Computed values

## HgCd3S2Se2 in Pmm2, on the lattice of HgMg3S2Se2
PBEsol results
calculated bandgap: 0.38 eV

## KCa2InCl6 in R3, No. 146
LAK results
calculated bandgap: 4.12 eV

## Ge5Si in P3m1, No. 156, uniaxial [0001] strain of +1.6%, laterally clamped
GLLB-SC results
calculated bandgap: 0.45 eV

## AgHg2InSe2S2 in Fmm2, No. 42
M06 results
calculated bandgap: 1.18 eV

## Au3B2 in R-3c, No. 167
PBEsol+SOC results
calculated bandgap: 0.00 eV

## Ba2MgB2O6 in R-3m, No. 166
LMBJ results
calculated bandgap: 6.38 eV

## MnFe2Al3 in P4/mmm, at 12 GPa
r2SCAN results
calculated bandgap: 0.00 eV

## AgAuSn in R-3m, No. 166
WC results
calculated bandgap: 0.00 eV

## Ti4SnGeAs2Te4 in I-42m, at 1.5 GPa
LDA results
calculated bandgap: 0.00 eV

## anti-ThCr2Si2-type La2BiO2, (001) plane strained biaxially by +1.6%
v2-sregTM results
calculated bandgap: 0.00 eV

## CsNaZnO2 in C2/c, No. 15
DD-r2SCANH results
calculated bandgap: 5.16 eV

## BiTeF in P63mc, No. 186, (0001) plane strained biaxially by -1%
PBE0-1/3+SOC results
remark: doubtful: the step to a band edge, which was taken from another method's bands, may not hold here
calculated bandgap: 2.16 eV